First-principles data

## AlCuBaSi2 (I-4m2, no. 119), under uniaxial strain of +1.6% in the [001] direction, other dimensions fixed
hybrid DFT (HSE06) results
theoretical band gap: 0.00 eV

## ZrHf2N (Cmmm, no. 65)
DFT-PBEsol results
K_0: 145 GPa